{"formula": "Tl2GeO3", "sg": "C2/c", "case": "carriers: electrons", "xc": "HSE06 hybrid DFT", "minimum eigenvalue of the electron effective mass tensor at the HSE06 level [mₑ]": 0.39, "HSE06 electron effective mass along the heaviest direction [mₑ]": 1.66, "assured electron density-of-states effective mass (HSE06) [mₑ]": 0.90, "N_v*K* (electrons, HSE06)": 1.7, "assured n-type complexity factor calculated with the HSE06 hybrid functional": 1.7, "smallest HSE06 direct gap between the first and second conduction bands near the band edge [eV]": 0.03}
{"formula": "InPO₄", "sg": "Pnma", "case": "carriers: electrons", "xc": "HSE06 hybrid DFT", "minimum eigenvalue of the electron effective mass tensor at the HSE06 level [mₑ]": 0.41, "HSE06 electron effective mass along the heaviest direction [mₑ]": 0.54, "assured electron density-of-states effective mass (HSE06) [mₑ]": 0.46, "N_v*K* (electrons, HSE06)": 1, "assured n-type complexity factor calculated with the HSE06 hybrid functional": 1, "smallest HSE06 direct gap between the first and second conduction bands near the band edge [eV]": 1.38}
{"formula": "SnGa₂Mg₃O₈", "sg": "P2/m", "case": "carriers: electrons", "xc": "HSE06 hybrid DFT", "minimum eigenvalue of the electron effective mass tensor at the HSE06 level [mₑ]": 0.28, "HSE06 electron effective mass along the heaviest direction [mₑ]": 0.36, "assured electron density-of-states effective mass (HSE06) [mₑ]": 0.31, "N_v*K* (electrons, HSE06)": 1, "assured n-type complexity factor calculated with the HSE06 hybrid functional": 1, "smallest HSE06 direct gap between the first and second conduction bands near the band edge [eV]": 2.4}
{"formula": "Ga₄Sb₂O₉", "sg": "Pbam", "case": "carriers: electrons", "xc": "HSE06 hybrid DFT", "minimum eigenvalue of the electron effective mass tensor at the HSE06 level [mₑ]": 0.50, "HSE06 electron effective mass along the heaviest direction [mₑ]": 1.34, "assured electron density-of-states effective mass (HSE06) [mₑ]": 0.72, "N_v*K* (electrons, HSE06)": 1.1, "assured n-type complexity factor calculated with the HSE06 hybrid functional": 1.1, "smallest HSE06 direct gap between the first and second conduction bands near the band edge [eV]": 0.84}
{"formula": "Si₃P₂S₃", "sg": "Fm-3m", "case": "carriers: electrons", "xc": "HSE06 hybrid DFT", "minimum eigenvalue of the electron effective mass tensor at the HSE06 level [mₑ]": 0.61, "HSE06 electron effective mass along the heaviest direction [mₑ]": 0.61, "assured electron density-of-states effective mass (HSE06) [mₑ]": 1.53, "N_v*K* (electrons, HSE06)": 4, "assured n-type complexity factor calculated with the HSE06 hybrid functional": 4, "smallest HSE06 direct gap between the first and second conduction bands near the band edge [eV]": 0.00}
{"formula": "AlInO₃", "sg": "P6₃/mmc", "case": "carriers: electrons", "xc": "HSE06 hybrid DFT", "minimum eigenvalue of the electron effective mass tensor at the HSE06 level [mₑ]": 0.30, "HSE06 electron effective mass along the heaviest direction [mₑ]": 0.32, "assured electron density-of-states effective mass (HSE06) [mₑ]": 0.30, "N_v*K* (electrons, HSE06)": 1, "assured n-type complexity factor calculated with the HSE06 hybrid functional": 1, "smallest HSE06 direct gap between the first and second conduction bands near the band edge [eV]": 1.47}
{"formula": "In4Hf3O12", "sg": "P-1", "case": "carriers: electrons", "xc": "HSE06 hybrid DFT", "minimum eigenvalue of the electron effective mass tensor at the HSE06 level [mₑ]": 0.33, "HSE06 electron effective mass along the heaviest direction [mₑ]": 0.39, "assured electron density-of-states effective mass (HSE06) [mₑ]": 0.35, "N_v*K* (electrons, HSE06)": 1, "assured n-type complexity factor calculated with the HSE06 hybrid functional": 1, "smallest HSE06 direct gap between the first and second conduction bands near the band edge [eV]": 2.22}
{"formula": "X2-Y₂SiO₅", "sg": "C2/c", "case": "carriers: electrons", "xc": "HSE06 hybrid DFT", "minimum eigenvalue of the electron effective mass tensor at the HSE06 level [mₑ]": 0.55, "HSE06 electron effective mass along the heaviest direction [mₑ]": 0.61, "assured electron density-of-states effective mass (HSE06) [mₑ]": 0.56, "N_v*K* (electrons, HSE06)": 1, "assured n-type complexity factor calculated with the HSE06 hybrid functional": 1, "smallest HSE06 direct gap between the first and second conduction bands near the band edge [eV]": 0.44}